Relaxed structures from a DFT study of a Ge vacancy near the interface of SiO2 on Si0.75Ge0.25(001) strained to Si

They can include metastable forms and reference structures, such as a clean host or a free molecule. Learned potentials proposed many of the starting structures, and made any amorphous part.

A periodic cell (Ge19H6O69Si113, charge -1, net moment 1 μB), relaxed in r2SCAN:
207
Lattice="10.8886 0 0 0 10.8886 0 0.5327 0.1803 30.2467" pbc="T T T"
O 2.787 8.24 0.154
O 8.343 2.695 0.29
Si 4.39 4.076 0.612
Si 1.661 7.114 0.609
Si 3.938 9.325 0.646
Si 7.489 7.422 0.734
Si 1.294 1.308 0.759
Si 7.232 1.592 0.823
Si 9.166 9.144 0.768
Si 9.405 3.805 0.901
Si 2.841 5.41 1.827
Si 5.591 8.166 1.935
Si 2.844 0.056 2.01
Si 8.238 5.559 2.011
Si 0.092 8.198 1.998
Si 5.678 2.849 2.112
Si 8.268 10.851 2.139
Si 0.045 2.634 2.218
Si 4.454 6.518 3.226
Si 1.539 4.087 3.337
Si 4.227 1.443 3.358
Si 9.659 6.814 3.404
Si 1.526 9.504 3.354
Si 6.846 9.502 3.436
Si 9.531 1.368 3.536
Si 6.661 4.508 3.469
Si 3.012 8.031 4.641
Si 2.983 2.871 4.763
Si 8.141 2.932 4.772
Ge 0.136 5.413 4.757
Si 8.178 8.061 4.785
Ge 0.106 10.831 4.838
Ge 5.513 10.907 4.791
Ge 6.672 6.481 6.018
Ge 1.561 1.424 6.116
Si 4.406 4.271 6.13
Ge 1.566 6.816 6.122
Si 4.189 9.454 6.134
Ge 6.924 1.432 6.174
Si 9.634 4.075 6.177
Si 9.569 9.434 6.156
Si 11.018 2.718 7.525
Si 2.918 5.442 7.531
Si 8.275 5.453 7.51
Si 5.585 8.109 7.48
Si 11.013 8.153 7.503
Si 2.859 10.859 7.499
Si 8.3 10.882 7.522
Si 5.551 2.789 7.55
Si 4.191 1.38 8.845
Si 6.918 9.502 8.848
Si 9.647 1.364 8.896
Si 1.529 4.063 8.86
Si 6.982 4.071 8.908
Si 4.209 6.845 8.912
Si 9.653 6.789 8.856
Si 1.485 9.513 8.864
Ge 11.014 5.401 10.241
Si 8.308 8.164 10.2
Ge 5.535 10.893 10.232
Si 2.885 2.73 10.25
Si 8.316 2.731 10.295
Ge 5.581 5.433 10.275
Si 2.851 8.205 10.272
Ge 11.003 10.856 10.278
Si 9.602 9.47 11.632
Ge 1.538 1.368 11.667
Ge 6.894 1.395 11.686
Si 4.224 4.062 11.676
Si 9.673 4.062 11.691
Ge 1.514 6.785 11.66
Ge 6.984 6.83 11.678
Si 4.173 9.572 11.669
Si 11.049 2.717 13.04
Si 10.94 8.099 12.996
Si 5.563 8.234 12.982
Si 8.23 10.815 12.979
Si 5.54 2.773 13.144
Si 2.918 5.426 13.054
Si 8.343 5.429 13.08
Si 2.866 10.905 13.125
Si 9.612 1.286 14.241
Si 1.423 9.43 14.303
Si 1.563 4.055 14.402
Si 4.272 6.884 14.357
Si 6.883 9.522 14.421
Si 6.981 4.13 14.484
Si 9.649 6.798 14.49
Si 4.188 1.42 14.554
Si 10.899 10.748 15.578
Si 8.376 2.649 15.69
Si 2.808 8.156 15.69
Ge 11.096 5.411 15.808
Ge 5.773 5.735 15.829
Si 8.271 8.213 15.801
Si 3.029 2.972 15.942
Ge 5.584 10.916 15.898
O 1.072 0.876 16.311
Si 10.076 3.618 16.97
Si 7.303 1.162 17.144
Si 4.212 4.603 17.075
Si 1.818 6.574 17.115
Si 3.96 9.609 17.085
Si 9.418 9.753 17.086
Si 0.808 2.008 17.439
O 2.317 2.623 17.445
Ge 6.936 7.175 17.497
O 3.033 5.608 17.649
O 8.374 10.906 17.65
H 3.033 10.531 17.801
O 5.023 3.985 18.35
H 9.648 3.984 18.333
O 1.108 7.214 18.438
O 9.998 8.972 18.415
O 6.81 2.014 18.453
Si 5.339 8.564 18.603
O 11.2 1.228 18.771
Si 6.324 3.412 19.105
O 7.553 4.479 19.162
O 9.592 6.424 19.198
Si 10.635 7.678 19.164
Si 8.009 6.036 19.381
O 5.935 9.856 19.455
O 4.751 7.54 19.76
Si 10.918 1.252 20.355
O 5.846 3.12 20.608
O 9.329 1.194 20.727
O 11.045 8.147 20.66
O 0.668 2.616 20.908
Si 5.637 10.418 20.948
O 4.646 0.801 21.011
O 7.747 6.34 20.974
O 0.699 10.791 20.971
O 3.257 2.985 21.243
Si 4.559 7.681 21.366
Si 4.716 2.356 21.463
O 1.588 4.984 21.628
Si 10.934 9.45 21.61
O 7.035 10.904 21.572
O 3.034 7.285 21.726
Si 8.591 0.265 21.845
Si 1.782 3.365 21.796
O 4.93 9.21 21.778
O 9.352 9.725 21.864
O 5.514 6.68 22.194
Si 7.013 6.126 22.409
Si 2.323 6.09 22.552
O 6.986 4.567 22.873
O 5.212 2.536 22.997
O 0.789 9.18 23.01
O 8.728 0.973 23.282
O 1.525 2.85 23.304
O 3.461 5.261 23.351
O 7.691 6.988 23.604
O 1.325 6.705 23.656
Si 6.2 3.514 23.835
H 1.952 3.28 24.051
Si 0.657 8.078 24.183
O 10.006 7.773 24.472
Si 8.093 1.224 24.74
O 7.205 2.578 24.684
O 5.325 4.372 24.892
Si 3.917 5.154 24.889
Si 8.576 7.238 24.938
O 7.198 10.82 25.177
O 4.075 6.622 25.529
O 1.354 8.619 25.516
O 2.73 4.285 25.58
O 9.335 1.461 25.743
O 8.729 5.828 25.734
O 7.959 8.379 25.917
O 5.449 8.867 25.998
H 2.835 10.593 26.069
Si 6.902 9.58 26.193
O 0.767 2.719 26.371
Si 4.55 7.681 26.665
Si 2.143 9.445 26.664
Si 10.169 2.262 26.868
Si 2.038 3.587 26.867
O 9.363 3.632 27.207
Si 8.982 5.213 27.215
O 3.241 8.403 27.288
O 3.139 2.617 27.532
O 5.317 4.146 27.622
O 6.975 10.201 27.693
O 5.394 6.827 27.759
O 1.09 9.986 27.766
O 5.385 1.427 27.92
O 1.619 4.743 27.901
O 10.21 6.053 27.886
O 7.614 5.387 28.047
O 10.367 1.225 28.098
Si 4.595 2.807 28.212
Si 6.029 5.44 28.325
Si 6.162 0.252 28.744
Si 0.566 5.561 28.818
Si 11.05 10.812 28.806
O 9.944 9.809 29.436
O 1.388 6.771 29.502
H 7.755 7.364 29.54
O 5.108 10.203 29.539
O 7.174 1.01 29.74
O 4.454 3.078 29.796
O 10.827 4.557 29.9
O 5.766 5.34 29.92
O 1.028 0.401 30.071
H 2.37 2.483 30.073

A periodic cell (Ge19H6O69Si113, charge -1, net moment 1 μB), relaxed in r2SCAN:
207
Lattice="10.8886 0 0 0 10.8886 0 0.5327 0.1803 30.2467" pbc="T T T"
O 2.789 8.243 0.112
O 8.259 2.777 0.326
Si 1.638 7.146 0.568
Si 3.907 9.36 0.606
Si 1.246 1.344 0.723
Si 4.421 4.119 0.694
Si 7.458 7.378 0.848
Si 9.117 9.143 0.784
Si 7.175 1.669 0.903
Si 9.268 3.898 1.006
Si 2.788 5.437 1.812
Si 5.555 8.239 1.93
Si 2.801 0.072 1.956
Si 0.077 8.207 1.968
Si 8.251 10.893 2.127
Si 10.881 2.677 2.175
Si 5.672 2.947 2.288
Si 8.078 5.55 2.273
Si 4.206 6.769 3.192
Si 4.201 1.406 3.315
Si 1.509 4.078 3.309
Si 1.454 9.569 3.32
Si 9.695 6.818 3.399
Si 6.855 9.542 3.424
Si 9.525 1.388 3.528
Si 6.555 4.496 3.992
Si 2.89 8.156 4.624
Si 2.9 2.762 4.699
Si 8.304 8.177 4.733
Si 8.186 2.869 4.845
Ge 0.149 5.406 4.754
Ge 0.088 10.871 4.813
Ge 5.511 10.914 4.779
Ge 6.916 6.572 5.846
Si 4.467 4.078 5.853
Ge 1.556 1.375 6.119
Ge 1.597 6.794 6.099
Si 4.197 9.45 6.107
Ge 6.966 1.354 6.198
Si 9.697 4.038 6.19
Si 9.647 9.458 6.165
Si 3.056 5.38 7.354
Si 5.623 8.042 7.36
Si 0.178 2.693 7.534
Si 5.563 2.743 7.483
Si 8.328 5.44 7.463
Si 0.168 8.12 7.491
Si 2.886 10.834 7.49
Si 8.341 10.835 7.538
Si 4.224 1.354 8.819
Si 1.631 4.053 8.777
Si 6.99 4.057 8.832
Si 4.264 6.783 8.817
Si 9.692 6.764 8.835
Si 6.944 9.43 8.795
Si 1.517 9.484 8.85
Si 9.678 1.344 8.892
Si 2.926 2.71 10.218
Si 8.329 2.724 10.246
Ge 0.198 5.37 10.18
Ge 5.614 5.404 10.232
Si 8.333 8.124 10.176
Si 2.902 8.152 10.206
Ge 5.569 10.845 10.183
Ge 11.033 10.828 10.263
Ge 1.57 1.35 11.634
Ge 6.922 1.367 11.64
Si 4.258 4.04 11.645
Si 9.713 4.041 11.634
Ge 1.556 6.761 11.622
Si 9.624 9.443 11.605
Si 4.204 9.529 11.623
Ge 7.009 6.796 11.652
Si 8.256 10.793 12.95
Si 11.071 2.693 13.003
Si 2.949 5.402 13.026
Si 8.381 5.401 13.041
Si 10.97 8.074 12.963
Si 5.587 8.204 12.955
Si 5.568 2.743 13.109
Si 2.896 10.873 13.082
Si 9.637 1.266 14.212
Si 4.294 6.861 14.337
Si 1.446 9.412 14.274
Si 1.585 4.033 14.367
Si 7.011 4.104 14.448
Si 6.903 9.499 14.393
Si 4.211 1.393 14.52
Si 9.67 6.776 14.46
Si 10.915 10.724 15.554
Si 8.396 2.624 15.662
Si 2.823 8.134 15.667
Ge 11.118 5.389 15.775
Ge 5.797 5.707 15.804
Si 8.278 8.181 15.781
Si 3.044 2.946 15.91
Ge 5.605 10.894 15.873
O 1.073 0.842 16.32
Si 10.091 3.604 16.94
Si 4.231 4.575 17.047
Si 7.322 1.143 17.124
Si 1.832 6.55 17.095
Si 3.974 9.593 17.057
Si 9.428 9.724 17.055
Si 0.819 1.996 17.427
O 2.331 2.604 17.413
Ge 6.936 7.154 17.494
O 3.053 5.585 17.618
O 8.393 10.884 17.626
H 3.044 10.521 17.76
O 5.039 3.959 18.325
H 9.652 3.985 18.295
O 6.832 1.996 18.434
O 1.113 7.174 18.423
O 10.016 8.945 18.383
Si 5.327 8.546 18.597
O 11.216 1.253 18.781
Si 6.337 3.39 19.092
Si 10.645 7.658 19.149
O 7.563 4.461 19.159
O 9.592 6.412 19.207
Si 8.009 6.02 19.389
O 5.923 9.84 19.446
O 4.713 7.538 19.756
Si 10.922 1.256 20.363
O 5.852 3.103 20.595
O 11.052 8.146 20.64
O 9.33 1.199 20.727
O 0.674 2.607 20.947
Si 5.627 10.41 20.938
O 4.638 0.796 21.002
O 7.737 6.317 20.983
O 0.696 10.785 20.963
O 3.263 2.989 21.249
Si 4.534 7.678 21.365
Si 4.72 2.349 21.459
Si 10.924 9.444 21.595
O 7.028 10.9 21.552
O 1.591 4.972 21.677
Si 8.582 0.262 21.833
Si 1.794 3.355 21.828
O 3.018 7.276 21.757
O 4.916 9.206 21.771
O 9.341 9.719 21.837
O 5.493 6.675 22.183
Si 6.992 6.134 22.42
Si 2.307 6.092 22.601
O 6.947 4.587 22.918
O 5.214 2.527 22.992
O 0.761 9.178 23.004
O 8.708 0.96 23.277
O 1.56 2.825 23.336
O 3.428 5.28 23.439
O 7.663 7.022 23.601
O 1.281 6.713 23.674
Si 6.169 3.511 23.86
H 1.938 3.285 24.09
Si 0.623 8.094 24.192
O 9.972 7.803 24.496
Si 8.088 1.231 24.738
O 7.197 2.582 24.688
O 5.268 4.315 24.938
Si 8.538 7.262 24.947
Si 3.901 5.168 24.975
O 7.195 10.834 25.198
O 1.337 8.645 25.511
O 4.146 6.639 25.582
O 9.343 1.483 25.722
O 2.688 4.383 25.723
O 8.675 5.837 25.72
O 7.925 8.393 25.944
O 5.431 8.929 26.092
H 2.808 10.61 26.112
Si 6.899 9.62 26.243
O 0.764 2.715 26.413
Si 4.547 7.718 26.73
Si 2.107 9.455 26.682
Si 10.148 2.272 26.874
Si 2.001 3.602 26.968
O 9.341 3.646 27.204
Si 8.951 5.227 27.201
O 3.198 8.405 27.305
O 3.131 2.652 27.615
O 5.266 4.219 27.689
O 7.006 10.283 27.728
O 10.191 6.079 27.831
O 1.032 9.983 27.77
O 5.395 1.498 27.942
O 5.381 6.889 27.853
O 10.303 1.222 28.102
O 1.499 4.646 28.081
O 7.594 5.411 28.05
Si 4.589 2.859 28.284
Si 6.021 5.49 28.387
Si 6.15 0.314 28.77
Si 10.99 10.809 28.81
Si 11.359 5.618 28.869
O 9.893 9.798 29.446
O 1.357 6.834 29.455
O 5.072 10.233 29.496
H 7.797 7.226 29.663
O 7.085 1.076 29.837
O 4.497 3.103 29.882
H 2.335 2.501 30.024
O 10.605 4.826 30.042
O 5.803 5.367 29.988
O 0.977 0.415 30.063

A periodic cell (Ge19H6O69Si113), relaxed in r2SCAN:
207
Lattice="10.8886 0 0 0 10.8886 0 0.5327 0.1803 30.2467" pbc="T T T"
O 2.768 8.255 0.155
O 8.384 2.654 0.279
Si 4.399 4.09 0.601
Si 1.655 7.117 0.601
Si 3.931 9.333 0.629
Si 1.299 1.298 0.739
Si 7.479 7.405 0.716
Si 7.256 1.561 0.79
Si 9.16 9.126 0.75
Si 9.448 3.775 0.86
Si 2.847 5.425 1.827
Si 5.583 8.173 1.913
Si 2.846 0.064 2.007
Si 8.277 5.532 1.953
Si 0.08 8.196 1.998
Si 5.696 2.814 2.062
Si 8.278 10.828 2.137
Si 0.08 2.631 2.217
Si 4.4 6.593 3.221
Si 4.245 1.454 3.349
Si 1.555 4.108 3.339
Si 1.514 9.518 3.339
Si 6.776 4.393 3.39
Si 9.65 6.786 3.389
Si 6.824 9.498 3.424
Si 9.56 1.347 3.512
Si 2.982 8.065 4.64
Si 3.06 2.947 4.748
Si 8.182 2.891 4.756
Ge 0.138 5.416 4.761
Si 8.112 7.998 4.75
Ge 0.113 10.834 4.834
Ge 5.511 10.91 4.792
Ge 1.593 1.464 6.112
Ge 1.557 6.83 6.124
Si 9.538 9.406 6.149
Si 4.167 9.475 6.134
Ge 6.931 1.43 6.168
Si 9.641 4.064 6.17
Si 4.524 4.403 6.2
Ge 6.593 6.448 6.157
Si 0.137 2.725 7.528
Si 8.271 5.395 7.539
Si 5.519 8.136 7.529
Si 10.999 8.158 7.504
Si 2.852 10.879 7.505
Si 8.297 10.877 7.519
Si 5.587 2.8 7.568
Si 2.918 5.485 7.555
Si 4.185 1.399 8.844
Si 9.652 1.36 8.895
Si 1.536 4.066 8.862
Si 9.637 6.798 8.854
Si 1.472 9.527 8.866
Si 6.922 9.509 8.857
Si 6.988 4.053 8.964
Si 4.181 6.864 8.971
Ge 11.008 5.405 10.235
Si 8.299 8.164 10.212
Ge 5.53 10.906 10.231
Si 2.885 2.74 10.262
Si 8.332 2.714 10.323
Ge 5.579 5.44 10.3
Si 2.824 8.23 10.302
Ge 10.999 10.861 10.288
Si 9.598 9.473 11.64
Ge 1.537 1.374 11.674
Ge 6.894 1.391 11.699
Si 4.22 4.067 11.692
Si 9.682 4.064 11.701
Ge 1.496 6.793 11.67
Ge 6.983 6.836 11.697
Si 4.168 9.59 11.679
Si 10.929 8.103 13.009
Si 5.559 8.246 12.99
Si 8.226 10.813 12.991
Si 11.053 2.722 13.052
Si 2.908 5.434 13.06
Si 8.347 5.433 13.089
Si 2.864 10.916 13.136
Si 5.54 2.775 13.152
Si 9.609 1.291 14.245
Si 1.421 9.434 14.307
Si 1.563 4.061 14.413
Si 4.265 6.893 14.36
Si 6.881 9.524 14.435
Si 6.983 4.132 14.49
Si 9.647 6.801 14.504
Si 4.188 1.424 14.565
Si 10.899 10.754 15.582
Si 8.377 2.652 15.698
Si 2.805 8.164 15.696
Ge 11.094 5.413 15.82
Ge 5.771 5.741 15.827
Si 8.271 8.216 15.811
Ge 5.581 10.919 15.908
Si 3.03 2.977 15.95
O 1.074 0.89 16.297
Si 10.078 3.619 16.981
Si 4.214 4.609 17.079
Si 1.818 6.58 17.122
Si 3.956 9.615 17.094
Si 9.421 9.759 17.095
Si 7.302 1.166 17.152
Si 0.811 2.007 17.444
O 2.319 2.625 17.448
Ge 6.936 7.179 17.5
O 3.036 5.616 17.648
O 8.373 10.91 17.65
H 3.025 10.539 17.799
O 5.029 3.994 18.347
H 9.648 3.985 18.342
O 1.11 7.222 18.44
O 10.001 8.976 18.418
O 6.808 2.018 18.454
Si 5.339 8.568 18.611
O 11.201 1.211 18.763
Si 6.327 3.417 19.111
O 7.558 4.481 19.155
O 9.594 6.429 19.191
Si 10.638 7.683 19.171
Si 8.014 6.036 19.382
O 5.937 9.862 19.452
O 4.757 7.54 19.761
Si 10.924 1.249 20.352
O 5.848 3.128 20.611
O 9.335 1.194 20.721
O 11.047 8.149 20.665
O 0.676 2.621 20.883
Si 5.642 10.423 20.95
O 4.651 0.806 21.009
O 7.749 6.344 20.97
O 0.706 10.792 20.973
O 3.261 2.99 21.24
Si 4.564 7.683 21.369
Si 4.718 2.36 21.465
O 1.588 4.987 21.622
Si 10.939 9.453 21.616
O 7.041 10.907 21.569
O 3.038 7.287 21.723
Si 8.597 0.268 21.843
Si 1.781 3.368 21.785
O 4.935 9.213 21.776
O 9.358 9.728 21.868
O 5.52 6.684 22.195
Si 7.018 6.126 22.407
Si 2.327 6.09 22.547
O 6.995 4.566 22.866
O 5.216 2.539 22.998
O 0.794 9.18 23.015
O 8.736 0.98 23.278
O 1.513 2.846 23.288
O 3.47 5.259 23.338
O 7.702 6.984 23.6
O 1.339 6.705 23.661
Si 6.21 3.516 23.831
H 1.957 3.261 24.035
Si 0.665 8.076 24.186
O 10.016 7.765 24.478
Si 8.095 1.224 24.733
O 7.211 2.58 24.685
O 5.34 4.382 24.888
Si 3.923 5.144 24.875
Si 8.583 7.234 24.934
O 7.195 10.818 25.161
O 4.056 6.606 25.537
O 1.356 8.621 25.523
O 2.746 4.248 25.55
O 8.731 5.826 25.739
O 9.33 1.45 25.751
O 7.96 8.376 25.909
O 5.445 8.855 25.963
H 2.832 10.603 26.073
Si 6.895 9.572 26.165
O 0.764 2.715 26.371
Si 4.548 7.679 26.648
Si 2.148 9.448 26.664
Si 2.041 3.585 26.843
Si 10.167 2.256 26.866
O 9.363 3.626 27.213
Si 8.979 5.205 27.215
O 3.251 8.412 27.288
O 3.128 2.619 27.543
O 5.303 4.157 27.625
O 5.403 6.839 27.75
O 6.95 10.189 27.67
O 1.635 4.776 27.848
O 1.104 9.981 27.783
O 5.39 1.445 27.933
O 10.196 6.046 27.91
O 10.373 1.221 28.103
O 7.611 5.377 28.053
Si 4.584 2.818 28.212
Si 6.026 5.45 28.313
Si 6.161 0.247 28.722
Si 0.579 5.549 28.794
Si 11.047 10.804 28.804
O 9.935 9.795 29.426
O 1.382 6.757 29.51
H 7.734 7.361 29.525
O 5.096 10.217 29.532
O 7.204 0.969 29.719
O 4.438 3.097 29.8
O 10.889 4.495 29.865
O 5.762 5.359 29.915
H 2.365 2.449 30.026
O 0.996 0.38 30.102

A periodic cell (Ge19H6O69Si113), relaxed in r2SCAN:
207
Lattice="10.8886 0 0 0 10.8886 0 0.5327 0.1803 30.2467" pbc="T T T"
O 2.822 8.204 0.172
O 8.306 2.746 0.303
Si 1.651 7.125 0.607
Si 1.294 1.273 0.701
Si 4.42 4.128 0.7
Si 3.965 9.266 0.707
Si 7.436 7.381 0.824
Si 9.108 9.134 0.757
Si 7.207 1.661 0.882
Si 9.403 3.817 0.908
Si 2.787 5.406 1.872
Si 2.867 0.065 1.976
Si 0.095 8.245 1.953
Si 8.294 5.561 2.091
Si 5.557 8.075 2.091
Si 8.232 10.858 2.121
Si 0.039 2.598 2.162
Si 5.716 2.973 2.271
Si 4.236 1.446 3.342
Si 1.474 4.047 3.31
Si 1.49 9.569 3.317
Si 4.167 6.59 3.419
Si 9.753 6.848 3.38
Si 6.845 9.516 3.446
Si 9.565 1.314 3.497
Si 6.938 4.481 3.731
Si 2.859 2.766 4.702
Si 2.858 8.142 4.675
Si 8.317 8.161 4.716
Si 8.291 2.821 4.814
Ge 0.148 5.407 4.758
Ge 0.103 10.832 4.823
Ge 5.508 10.914 4.786
Ge 6.949 6.514 5.79
Si 4.19 4.24 5.917
Ge 1.537 1.364 6.13
Ge 1.507 6.842 6.144
Si 4.181 9.458 6.112
Ge 6.924 1.426 6.163
Si 9.715 4.034 6.197
Si 9.601 9.48 6.175
Si 5.584 8.001 7.324
Si 5.527 2.872 7.405
Si 2.879 5.43 7.474
Si 8.325 5.424 7.461
Si 10.992 8.17 7.524
Si 2.878 10.846 7.504
Si 8.278 10.881 7.52
Si 0.16 2.681 7.551
Si 4.204 1.43 8.77
Si 6.953 4.09 8.832
Si 4.221 6.801 8.835
Si 9.646 6.789 8.846
Si 6.905 9.43 8.759
Si 9.634 1.351 8.894
Si 1.532 4.051 8.856
Si 1.491 9.513 8.864
Ge 5.532 10.88 10.14
Si 2.902 2.73 10.23
Si 8.288 2.739 10.244
Ge 5.58 5.428 10.243
Ge 11.009 5.394 10.223
Si 2.872 8.183 10.219
Si 8.287 8.15 10.176
Ge 11.001 10.851 10.272
Ge 1.54 1.37 11.641
Ge 6.889 1.374 11.63
Ge 1.526 6.78 11.626
Si 9.594 9.457 11.606
Si 4.173 9.573 11.614
Si 4.232 4.058 11.654
Si 9.651 4.058 11.657
Ge 6.972 6.824 11.658
Si 5.557 8.242 12.95
Si 8.227 10.811 12.947
Si 11.04 2.717 13.006
Si 2.92 5.421 13.03
Si 10.944 8.093 12.966
Si 5.543 2.754 13.11
Si 8.336 5.427 13.057
Si 2.867 10.898 13.089
Si 9.609 1.283 14.21
Si 4.269 6.888 14.331
Si 1.422 9.429 14.276
Si 1.556 4.053 14.372
Si 6.878 9.522 14.397
Si 4.186 1.411 14.526
Si 6.978 4.121 14.458
Si 9.647 6.794 14.464
Si 10.893 10.745 15.554
Si 8.376 2.644 15.663
Si 2.805 8.155 15.667
Ge 11.092 5.407 15.782
Ge 5.769 5.734 15.802
Si 8.262 8.206 15.777
Si 3.021 2.965 15.914
Ge 5.58 10.912 15.879
O 1.054 0.874 16.298
Si 10.072 3.617 16.947
Si 4.209 4.596 17.05
Si 7.301 1.163 17.125
Si 1.813 6.57 17.09
Si 3.954 9.607 17.069
Si 9.411 9.747 17.062
Si 0.8 2.006 17.43
O 2.311 2.619 17.414
Ge 6.927 7.174 17.486
O 3.03 5.603 17.616
O 8.371 10.904 17.622
H 3.02 10.537 17.763
O 5.026 3.984 18.32
H 9.627 3.996 18.3
O 6.814 2.02 18.429
O 1.103 7.209 18.409
O 9.997 8.967 18.385
Si 5.328 8.567 18.603
O 11.196 1.242 18.77
Si 6.323 3.415 19.091
O 7.549 4.485 19.148
Si 10.635 7.678 19.144
O 9.588 6.427 19.18
Si 8.008 6.039 19.38
O 5.922 9.864 19.444
O 4.746 7.542 19.758
Si 10.922 1.256 20.359
O 5.846 3.127 20.593
O 11.049 8.15 20.635
O 9.335 1.201 20.739
O 0.68 2.615 20.915
Si 5.636 10.424 20.945
O 4.652 0.811 21.016
O 7.752 6.346 20.972
O 0.702 10.787 20.961
O 3.266 2.994 21.252
Si 4.56 7.683 21.369
Si 4.725 2.366 21.466
Si 10.933 9.446 21.596
O 7.039 10.903 21.56
O 1.595 4.98 21.652
O 3.04 7.278 21.739
Si 8.593 0.26 21.846
Si 1.79 3.362 21.809
O 4.927 9.215 21.772
O 9.351 9.718 21.846
O 5.524 6.692 22.196
Si 7.024 6.143 22.414
Si 2.33 6.088 22.574
O 6.998 4.587 22.884
O 5.23 2.556 22.996
O 0.777 9.168 22.999
O 8.726 0.945 23.296
O 1.536 2.836 23.315
O 3.467 5.266 23.384
O 7.705 7.011 23.607
O 1.326 6.705 23.672
Si 6.216 3.528 23.843
H 1.98 3.251 24.06
Si 0.659 8.082 24.187
O 10.015 7.778 24.517
Si 8.097 1.228 24.75
O 7.223 2.588 24.684
O 5.346 4.377 24.917
Si 3.935 5.154 24.918
Si 8.572 7.257 24.955
O 7.189 10.841 25.215
O 1.381 8.644 25.5
O 2.768 4.267 25.622
O 4.091 6.623 25.563
O 9.343 1.472 25.753
O 8.697 5.843 25.755
O 7.956 8.4 25.938
O 5.451 8.885 26.082
H 2.836 10.611 26.143
Si 6.906 9.604 26.236
O 0.78 2.714 26.407
Si 4.546 7.681 26.707
Si 2.135 9.443 26.684
Si 10.171 2.268 26.881
Si 2.041 3.598 26.901
O 9.375 3.647 27.225
Si 8.966 5.223 27.229
O 3.223 8.394 27.319
O 3.115 2.656 27.65
O 5.323 4.117 27.717
O 7 10.253 27.733
O 5.375 6.814 27.808
O 1.048 9.95 27.775
O 1.59 4.776 27.898
O 10.182 6.084 27.904
O 5.293 1.385 28.044
O 10.354 1.224 28.117
O 7.608 5.384 28.085
Si 4.572 2.806 28.329
Si 6.027 5.438 28.374
Si 6.167 0.248 28.814
Si 0.544 5.59 28.817
Si 11.008 10.786 28.803
O 9.88 9.792 29.427
O 1.384 6.786 29.508
H 7.673 7.296 29.643
O 5.226 10.102 29.637
O 7.114 1.086 29.817
O 4.475 3.097 29.926
O 10.812 4.601 29.922
H 2.341 2.419 29.973
O 5.775 5.37 29.981
O 0.984 0.337 30.093
